Computed values

Formula	Space group	Functional	avg. distance from In to its 10 NNs [Å]
ordered MnAl₀.₅In₁.₅	Fmmm	DFT (r2SCAN)	3.009
MgTlInSnS4	I222	hybrid DFT (HSE06)	3.365